First-principles data

[rev-vdW-DF2] Ge2Br (space group P-3m1, No. 164): formation energy = -0.23 eV per atom
[r2SCAN+rVV10] ordered Rb0.5K0.5B12N15 (space group P1, No. 1): formation energy = -1.21 eV per atom
[r2SCAN] copper antimony ditelluride (CuSbTe2) (space group R3m, No. 160): formation energy = -0.06 eV per atom
[r2SCAN] lanthanum metaborate (LaB3O6) (space group C2, No. 5): formation energy = -2.93 eV per atom
[HSE06] Be2Si3CN4 (space group P-4m2, No. 115): formation energy = -1.07 eV per atom
[r2SCANh] strontium cadmium antimonide (Sr3Cd3Sb4) (space group I-43d, No. 220): formation energy = -0.74 eV per atom
[HSE06+D3] SbSiSe3 (space group P-31m, No. 162): formation energy = -0.36 eV per atom
[r2SCAN+rVV10] ordered Ba0.75Ca0.25CeAs2 (space group R-3m, No. 166): formation energy = -1.47 eV per atom
[r2SCAN+rVV10] tin fluoride (SnF3) (space group R-3c, No. 167): formation energy = -2.46 eV per atom
[r2SCAN] Mg4Pt7Ga6 (space group Im-3m): formation energy = -0.77 eV per atom
[PBEsol] CaGeSi4 (space group P-3m1, No. 164): formation energy = -0.20 eV per atom
[PBEsol] sodium vanadium telluride (NaV2Te4) (space group C2/m, No. 12): formation energy = -0.46 eV per atom
[r2SCAN+U] bismuth nickel oxide (BiNiO4) (space group I41md, No. 109): formation energy = -0.92 eV per atom
[r2SCAN] MgSi4N6 (space group P21/m, No. 11): formation energy = -1.06 eV per atom
[r2SCAN+rVV10] potassium tantalum telluride (KTaTe2) (space group P63/mmc, No. 194): formation energy = -0.66 eV per atom
[r2SCAN+rVV10] MgIn2S4 (space group C2/m): formation energy = -1.00 eV per atom